Calculated properties

1. gaseous TaH2Cl2, name: dichlorodihydridotantalum: ωB97M-V//ωB97X-D3(BJ) Ta 5d share of the extra electron's orbital in the relaxed anion 84 %, Cl 3p share of the extra electron's orbital in the relaxed anion 12 %, share of the extra electron's orbital in the relaxed anion that lies outside the free atoms' occupied shells 4 %, root-mean-square radius of the extra electron's orbital in the relaxed anion 1.5 Å